DFT results

Q: What does VASP (PBEsol) give for Li-doped ZnTe (10^19.5 cm⁻³) grown at 1000 °C with an anion share of 0.31?
A: The log10 of the hole concentration in cm⁻³ is 19.40, the thermal ionisation energy of the acceptor is 0.0447 eV, the log₁₀ of the solubility C_sol in cm⁻³ is 21.09 and the solute supersaturation Δμ is -0.336 eV.

Q: What does VASP (PBEsol) give for GaSe, doped with 10^17.5 cm⁻³ Cd, grown at 700 °C with anion share 1?
A: The log10 of the hole concentration in cm⁻³ is 17.39, the thermal ionisation energy of the acceptor is 0.0635 eV, the base-10 logarithm of the compensating charge per cubic centimeter is 15.63 and the solute supersaturation Δμ is -0.0558 eV.

Task: estimate the VASP (PBEsol with hybrid band edges) result for Be-doped GaSb (10^19.5 cm⁻³) grown at 700 °C with an anion share of 0.4.
Answer: log10 of the hole concentration in cm⁻³ 19.50, base-10 logarithm of the compensating charge per cubic centimeter 16.32 and solute supersaturation Δμ -0.159 eV

Q: What does VASP (PBEsol with hybrid band edges) give for boron-doped silicon with a dopant concentration of 10^18 cm⁻³, grown at 650 °C under a hydrogen partial pressure of 10^−2 bar and subsequently annealed at 375 °C?
A: The log10 of the hole concentration in cm⁻³ is 17.95, the thermal ionisation energy of the acceptor is 0.0274 eV, the log₁₀ of the solubility C_sol in cm⁻³ is 18.58 and the solute supersaturation Δμ is -0.190 eV.

Task: estimate the DFT code (r2SCAN) result for WS2, doped with 10^18 cm⁻³ As and 10^19.3 cm⁻³ Cl, grown at 650 °C with anion share 0.3.
Answer: log10 of the hole concentration in cm⁻³ 0.7752 and solute supersaturation Δμ 0.972 eV

Task: estimate the HSE (33% exact exchange) defect energies in mass action result for Zn-doped AlSb (10^18.7 cm⁻³) grown at 680 °C with an anion share of 0.5.
Answer: log10 of the hole concentration in cm⁻³ 18.70, base-10 logarithm of the compensating charge per cubic centimeter 13.66 and solute supersaturation Δμ -0.438 eV

Task: estimate the HSE06 defect energies in mass action result for aluminum-doped 4H-SiC with a doping concentration of 10^18.9 cm⁻³, grown at 1800 °C, an anion share of 1 and a hydrogen pressure of 10^−1 bar (remark: hydrogen from H2 or its compound with the anion, whichever gives it the lower chemical potential).
Answer: log10 of the hole concentration in cm⁻³ 17.74, base-10 logarithm of the compensating charge per cubic centimeter 14.14, log₁₀ of the solubility C_sol in cm⁻³ 19.80 and solute supersaturation Δμ -0.691 eV

Task: estimate the VASP (PBEsol with hybrid band edges) result for Zn-doped InP (10^16.8 cm⁻³) grown at 620 °C with an anion share of 0.8.
Answer: log10 of the hole concentration in cm⁻³ 16.78, base-10 logarithm of the compensating charge per cubic centimeter 14.62 and solute supersaturation Δμ -0.253 eV